{"formula": "Nb3Co2Cu", "sg": "P-3m1", "case": "-1% uniaxial strain along [11-20]", "xc": "MACE-MPA-0 (machine-learned potential)", "lowest optical-branch frequency at the BZ center (negative for an imaginary mode) [cm^-1]": 76.44}
{"formula": "SnTiZrSe6", "sg": "P3m1", "xc": "r2SCAN+D3(BJ)", "lowest optical-branch frequency at the BZ center (negative for an imaginary mode) [cm^-1]": 19.48}
{"formula": "indium monotelluride", "sg": "C2/m", "case": "fixed InSe cell", "xc": "rVV10", "lowest optical-branch frequency at the BZ center (negative for an imaginary mode) [cm^-1]": 19.74}
{"formula": "Sc2S2Te", "sg": "Immm", "xc": "MACE-MPA-0 (machine-learned potential)", "lowest optical-branch frequency at the BZ center (negative for an imaginary mode) [cm^-1]": 48.34}
{"formula": "Ga3PAs2", "sg": "I-4m2", "xc": "r2SCAN", "lowest optical-branch frequency at the BZ center (negative for an imaginary mode) [cm^-1]": 79.62, "mean κ_lat (T = 300 K) [W/m-K]": 36.45, "lattice thermal conductivity κ⊥ (normal to c) at 300 K [W/m-K]": 39.80, "isotopically pure lattice thermal conductivity κ_pure at 300 K, averaged over x, y and z [W/m-K]": 37.30}
{"formula": "ZrBa6Se8", "sg": "Fm-3m", "xc": "r2SCAN", "lowest optical-branch frequency at the BZ center (negative for an imaginary mode) [cm^-1]": 46.31, "mean κ_lat (T = 300 K) [W/m-K]": 2.051, "isotopically pure lattice thermal conductivity κ_pure at 300 K, averaged over x, y and z [W/m-K]": 2.064}
{"formula": "beryllium sulphide", "sg": "P-3m1", "case": "(0001)-plane biaxial strain: -3%, cell clamped out of plane", "xc": "r2SCAN+D3(BJ)", "lowest optical-branch frequency at the BZ center (negative for an imaginary mode) [cm^-1]": 176.4}
{"formula": "LaRb3F6", "sg": "C2/m", "xc": "r2SCAN", "lowest optical-branch frequency at the BZ center (negative for an imaginary mode) [cm^-1]": -45.54, "⟨ε∞⟩": 1.996, "orientationally averaged refractive index in the long-wavelength limit": 1.413}
{"formula": "La3CuN", "sg": "P4/mmm", "xc": "PBEsol", "lowest optical-branch frequency at the BZ center (negative for an imaginary mode) [cm^-1]": 71.03, "phonon-limited in-plane resistivity ρab at 300 K [μΩ-cm]": 35.60, "300 K lattice-scattering resistivity along c [μΩ-cm]": 71.16, "EPC constant λ": 0.808, "electronic mean free path ℓ at 300 K [nm]": 2.970}
{"formula": "Au2Pb5O8", "sg": "I4/mmm", "xc": "MACE-MPA-0 (machine-learned potential)", "lowest optical-branch frequency at the BZ center (negative for an imaginary mode) [cm^-1]": -28.98}
{"formula": "Sr2SH2", "sg": "I4/mmm", "xc": "r2SCAN", "lowest optical-branch frequency at the BZ center (negative for an imaginary mode) [cm^-1]": 96.07}
{"formula": "K2LiP", "sg": "R3m", "xc": "optB88-vdW", "remark": "doubtful: it relaxed to a cell whose proportions differ from the given one's by over 8%", "lowest optical-branch frequency at the BZ center (negative for an imaginary mode) [cm^-1]": 123.2}